{"compound": "atomic F on the N-terminated ε-TaN(10-11) surface", "system": "1.2 F atoms/nm², most stable site", "method": "rev-vdW-DF2", "vibrational frequency of F in the fixed host (lowest of three modes) [cm⁻¹]": 108, "vibrational frequency of F in the fixed host (middle of three modes) [cm⁻¹]": 150, "vibrational frequency of F in the fixed host (highest of three modes) [cm⁻¹]": 579}
{"compound": "subsurface interstitial F under the Si-terminated TaSi2(10-12) surface", "system": "the most weakly bound atom of an adsorbed layer of 4.9 F atoms/nm² (5 per cell), with the others left on the surface, most stable site 2.15 to 4.3 Å deep", "method": "rev-vdW-DF2", "remark": "a host atom moved far off its site", "vibrational frequency of F in the fixed host (lowest of three modes) [cm⁻¹]": 200, "vibrational frequency of F in the fixed host (middle of three modes) [cm⁻¹]": 284, "vibrational frequency of F in the fixed host (highest of three modes) [cm⁻¹]": 390}
{"compound": "atomic fluorine adsorbed on the Ni–Si-terminated (010) surface of NiSi", "system": "axes b < a < c, the most weakly bound atom of an adsorbed layer of 5.2 F atoms/nm² (3 per cell), with the others left on the surface, most stable site", "method": "rev-vdW-DF2", "vibrational frequency of F in the fixed host (lowest of three modes) [cm⁻¹]": 76, "vibrational frequency of F in the fixed host (middle of three modes) [cm⁻¹]": 141, "vibrational frequency of F in the fixed host (highest of three modes) [cm⁻¹]": 613}